First-principles data

When ordered Na0.25Li0.75HSe in C2 is calculated with PBEsol+D3, the electron effective mass m* is 0.37 mₑ. We ran DFT (PBEsol) on ordered K2PbSTe0.5Se0.5 in Pm and found that its electron effective mass m* is 0.39 mₑ. When ordered In0.25Al0.75P0.25Sb0.75 in R3m is calculated with DFT (PBEsol) (remark: doubtful: the gap is so narrow that the bands may be inverted), the electron effective mass m* is 0.07 mₑ. When ScTaO4 (scandium tantalum oxide) in I4_1/a is calculated with r2SCAN meta-GGA, the electron effective mass m* is 1.65 mₑ. When ordered Ga0.8Al0.2Sb in I-4 is calculated with DFT-LDA, the electron effective mass m* is 0.02 mₑ. When Ca2AgGaTe4 (calcium silver gallium telluride) in I-42m is calculated with DFT-LDA, the electron effective mass m* is 0.18 mₑ. We ran HSE12s on Sc6AlN7 (scandium aluminum nitride) in Immm (remark: doubtful) and found that its electron effective mass m* is 0.30 mₑ. When YLaRbKTeS3 in Pm is calculated with r2SCAN meta-GGA (remark: doubtful), the electron effective mass m* is 0.59 mₑ. We ran r2SCAN meta-GGA on ordered Ca2Si0.5Ge0.5 in R-3m and found that its electron effective mass m* is 0.43 mₑ. When Zn2MgSeTeS in Cm is calculated with r2SCAN meta-GGA, the electron effective mass m* is 0.16 mₑ. When AgNaBeSiSe4 in I-4 is calculated with DFT (PBEsol), the electron effective mass m* is 0.16 mₑ. When CaBeZn2O4 in I-42m is calculated with r2SCAN meta-GGA (remark: doubtful: it relaxed to a cell whose proportions differ from the given one's by over 8%), the electron effective mass m* is 0.32 mₑ.